First-principles data

PtLaI, substitutional Te impurity at the I site (TeI) in a sheet, sublattice concentration 1/8 / r2SCAN meta-GGA (remark: doubtful) / ionization energy: 4.90 eV
CaPS3, substitutional Se impurity at the P site (SeP) in a sheet, sublattice concentration 1/6 / GGA-PBEsol (remark: doubtful: the cell's symmetry or starting geometry may have kept it from a lower structure) / ionization energy: 5.88 eV
anatase HfO2 (space group I41/amd), (110) surface, 4.2 Å film / HSE06@PBE / ionization energy: 6.56 eV
Ga2Al3As3Sb2 (space group Imm2), (010) surface, 8.3 Å film / DFT-LDA / ionization energy: 4.88 eV
ThS2 (space group Fm-3m), (311) surface, 11.9 Å film / r2SCAN meta-GGA / ionization energy: 5.63 eV
CaI2, sheet / HSE06 hybrid DFT / ionization energy: 7.45 eV
TaSe2H (space group R3m, no. 160), ultrathin sheet, 3 ML / LAK (remark: doubtful) / ionization energy: 5.87 eV
CdYCsBr6 (space group P312, no. 149), (11-20)-oriented surface, t_film = 7.2 Å / optB88-vdW / ionization energy: 6.90 eV